ordered W<sub>0.5</sub>Mo<sub>0.5</sub>B<sub>2</sub> (space group #186) | PBE (remark: doubtful: it includes the strain energy of another functional's geometry) | total energy with respect to the P-3m1 configuration with 14% unlike-atom pairs: -0.424 meV atom⁻¹